First-principles data

Experimentally, Zn2SiO4 (willemite, R-3) has a formation enthalpy of -1644 kJ/mol (298 K).
Task: estimate the r2SCAN result for Zn2SiO4-II.
Answer: E_f -2.24 eV/atom

Task: estimate the r2SCAN result for MgCd3Se4 (space group P-43m).
Answer: E_f -0.94 eV/atom

Q: What does r2SCAN give for MnRaO3 (space group P63/mmc)?
A: The E_f is -2.57 eV/atom.

Q: What does HSE06 give for Zn3Li2Ge3O4N4 (space group P2221)?
A: The E_f is -1.08 eV/atom.

Task: estimate the r2SCAN+rVV10 result for Li2MgSn2Te4 (space group R-3m).
Answer: E_f -0.69 eV/atom

Task: estimate the HSE06 result for Zn4GeO6 (space group R3).
Answer: E_f -1.56 eV/atom

Task: estimate the revTPSS result for LaRu3B2 (space group P6/mmm).
Answer: E_f -0.41 eV/atom

Task: estimate the r2SCAN+rVV10 result for Sn4CaTe5 (space group P4/nmm).
Answer: E_f -0.60 eV/atom

Q: What does r2SCAN+rVV10 give for Bi4As3Se (space group Pm)?
A: The E_f is -0.07 eV/atom.

Q: What does r2SCAN give for K4TaNb3(BO3)8 (space group R-3) (no spin)?
A: The E_f is -2.71 eV/atom.

Q: What does r2SCAN+rVV10 give for SrCuAsF (space group P4/nmm)?
A: The E_f is -1.98 eV/atom.

Task: estimate the r2SCAN+rVV10 result for cubic In2ZnS4.
Answer: E_f -0.84 eV/atom

Task: estimate the r2SCAN result for CaSb2O4 (space group P42/mbc).
Answer: E_f -1.97 eV/atom

Experimentally, Y2W3O12 (Pbcn) has a formation enthalpy of -4740 kJ/mol.
Q: What does r2SCAN0 give for Y2W3O12 (space group P-1)?
A: The E_f is -2.79 eV/atom.

Task: estimate the r2SCAN result for TaNbV4 (space group F-43m).
Answer: E_f -0.09 eV/atom

Task: estimate the r2SCAN result for IrCo8 (space group I4/mmm).
Answer: E_f 0.01 eV/atom

Experimentally, CdTe (F-43m) has a formation enthalpy of -102 kJ/mol (298 K).
Q: What does r2SCAN+rVV10 give for rock salt CdTe?
A: The E_f is -0.40 eV/atom.

Task: estimate the r2SCAN result for PtCo7 (space group Fm-3m).
Answer: E_f -0.01 eV/atom

Q: What does r2SCAN+rVV10 give for Bi4SnSr4 (space group P-43n)?
A: The E_f is -0.88 eV/atom.

Q: What does r2SCAN+rVV10 give for Y2CTe (space group R-3m)?
A: The E_f is -1.11 eV/atom.

Task: estimate the r2SCAN result for Ti4N3 (space group C2/m).
Answer: E_f -1.75 eV/atom

Q: What does r2SCANh give for IrInNa2S4 (space group R-3m)?
A: The E_f is -1.00 eV/atom.

Task: estimate the r2SCAN result for ScLiGe (space group P-62m).
Answer: E_f -0.74 eV/atom

Q: What does r2SCAN+rVV10 give for CsHgF4 (space group C2/c)?
A: The E_f is -1.97 eV/atom.